## amorphous InGaZnO4, Zn atom (bonded to 4 O; 2.55 Å from the defect) at an O vacancy holding one H (charge -1; as H on metal; the missing O was bonded to 1 In, 1 Ga and 1 Zn; nearest metals In at 1.6 Å, Ga at 1.7 Å, Zn at 2.5 Å, Zn at 2.7 Å and Ga at 3.7 Å)
HSE06 on r²SCAN geometries results
remark: such values missed their lab check; a learned potential made the glass; metals trap two of the electrons, and in HSE06 such forms are almost never as stable as charge +1
quadrupole coupling C_Q of ⁶⁷Zn: 35.2 MHz